At the r²SCAN+rVV10 level, magnesium- and tin-codoped wurtzite AlN, with 25% and 25% of cation sites occupied, respectively (stress-free, one quasi-random Al24Mg12Sn12N48 cell, single domain) (remark: not checked against measurements) shows a C11 of 296 GPa, a C12 of 117 GPa, a C13 of 96 GPa, a C33 of 278 GPa and a C44 of 85 GPa.

At the r²SCAN+rVV10 level, zinc- and zirconium-codoped wurtzite AlN, with 8.33% and 8.33% of cation sites occupied, respectively (stress-free, one quasi-random Al40Zn4Zr4N48 cell, single domain) (remark: not checked against measurements) shows a C11 of 358 GPa, a C12 of 144 GPa, a C13 of 116 GPa, a C33 of 323 GPa and a C44 of 105 GPa.

According to PBEsol, (Mg, Hf)-codoped wurtzite AlN (12.5% and 12.5% of cation sites, respectively) with the dopants ordered into continuous columns parallel to c (stress-free, Al36Mg6Hf6N48 cell, single domain) (remark: not checked against measurements) has a C11 of 316 GPa, a C12 of 141 GPa, a C13 of 115 GPa, a C33 of 263 GPa and a C44 of 101 GPa.

At the r²SCAN+rVV10 level, zinc- and titanium-codoped wurtzite AlN, with 4.17% and 4.17% of cation sites occupied, respectively (stress-free, one quasi-random Al44Zn2Ti2N48 cell, single domain) (remark: not checked against measurements) shows a C11 of 390 GPa, a C12 of 142 GPa, a C13 of 112 GPa, a C33 of 361 GPa and a C44 of 116 GPa.

At the r²SCAN+rVV10 level, zinc- and hafnium-codoped wurtzite GaN, with 16.7% and 16.7% of cation sites occupied, respectively (stress-free, one quasi-random Ga32Zn8Hf8N48 cell, single domain) (remark: not checked against measurements) shows a C11 of 298 GPa, a C12 of 138 GPa, a C13 of 117 GPa, a C33 of 274 GPa and a C44 of 78 GPa.

At the LDA level, polar orthorhombic (Pca21) Hf0.5Zr0.5O2 with Yb on 12.5% of the cation sites and compensating vacancies on 3.12% of the O sites (stress-free, one quasi-random Hf14Zr14Yb4O62 cell, single domain, axis 1 the long one and 3 along the polarization as counted from fluorite) (remark: not checked against measurements) shows a C11 of 356 GPa, a C22 of 398 GPa, a C33 of 401 GPa, a C23 of 143 GPa, a C13 of 133 GPa and a C12 of 161 GPa.

According to PBEsol, wurtzite GaN with Be on 12.5% of the cation sites and Si on 12.5% of the cation sites (stress-free, one quasi-random Ga36Be6Si6N48 cell, single domain) (remark: not checked against measurements) has a C11 of 359 GPa, a C12 of 126 GPa, a C13 of 92 GPa, a C33 of 380 GPa and a C44 of 98 GPa.

According to r2SCAN, polar orthorhombic (Pca21) HfO2 with In on 6.25% of the cation sites and compensating vacancies on 1.56% of the O sites ((001) film at 0% biaxial strain, one quasi-random Hf30In2O63 cell, single domain, axis 1 the long one and 3 along the polarization as counted from fluorite) (remark: not checked against measurements) has a C11 of 372 GPa, a C22 of 403 GPa, a C33 of 406 GPa, a C23 of 134 GPa, a C13 of 112 GPa and a C12 of 146 GPa.

According to r2SCAN, Mg-doped polar orthorhombic HfO2 (Pca2₁) with Mg on 3.12% of cation sites and charge-compensating vacancies on 1.56% of O sites ((111) film at +1% biaxial strain, one quasi-random Hf31MgO63 cell, single domain, axis 1 the long one and 3 along the polarization as counted from fluorite) (remark: not checked against measurements) has a C11 of 321 GPa, a C22 of 390 GPa, a C33 of 394 GPa, a C23 of 121 GPa, a C13 of 87 GPa and a C12 of 115 GPa.

At the LDA level, wurtzite AlN with Yb on 25% of the cation sites (stress-free, one quasi-random Al36Yb12N48 cell, single domain) (remark: not checked against measurements) shows a C11 of 299 GPa, a C12 of 144 GPa, a C13 of 129 GPa, a C33 of 249 GPa and a C44 of 91 GPa.

According to PBEsol, boron-doped wurtzite Al0.75Sc0.25N (8.33% of cation sites) ((0001) film at -3% biaxial strain, one quasi-random Al32Sc12B4N48 cell, single domain) (remark: not checked against measurements) has a C11 of 308 GPa, a C12 of 155 GPa, a C13 of 123 GPa, a C33 of 291 GPa and a C44 of 73 GPa.

According to HSE06, lanthanum-doped wurtzite Al0.83Sc0.17N (2.08% of cation sites) (stress-free, one quasi-random Al39Sc8LaN48 cell, single domain) (remark: not checked against measurements) has a C11 of 337 GPa, a C12 of 142 GPa, a C13 of 124 GPa, a C33 of 278 GPa and a C44 of 102 GPa.

According to LDA, Sr-doped polar orthorhombic HfO2 (Pca2₁) with Sr on 3.12% of cation sites and charge-compensating vacancies on 1.56% of O sites ((111) film at +2% biaxial strain, one quasi-random Hf31SrO63 cell, single domain, axis 1 the long one and 3 along the polarization as counted from fluorite) (remark: not checked against measurements) has a C11 of 347 GPa, a C22 of 380 GPa, a C33 of 378 GPa, a C23 of 122 GPa, a C13 of 107 GPa and a C12 of 134 GPa.

According to r²SCAN+rVV10, ZrO2 (polar orthorhombic, No. 29) doped with Ba and Ta on 3.12% and 6.25% of the cation sites respectively (stress-free, one quasi-random Zr29Ta2BaO64 cell, single domain, axis 1 the long one and 3 along the polarization as counted from fluorite) (remark: not checked against measurements) has a C11 of 345 GPa, a C22 of 366 GPa, a C33 of 342 GPa, a C23 of 121 GPa, a C13 of 100 GPa and a C12 of 137 GPa.

According to LDA, wurtzite AlN with Be on 16.7% of the cation sites and Sn on 16.7% of the cation sites (stress-free, one quasi-random Al32Be8Sn8N48 cell, single domain) (remark: not checked against measurements) has a C11 of 352 GPa, a C12 of 130 GPa, a C13 of 108 GPa, a C33 of 340 GPa and a C44 of 99 GPa.

According to r2SCAN, polar orthorhombic (Pca21) HfO2 with Nb on 3.12% of the cation sites and N on 1.56% of the anion sites (stress-free, one quasi-random Hf31NbO63N cell, single domain, axis 1 the long one and 3 along the polarization as counted from fluorite) (remark: not checked against measurements) has a C11 of 381 GPa, a C22 of 416 GPa, a C33 of 412 GPa, a C23 of 134 GPa, a C13 of 109 GPa and a C12 of 142 GPa.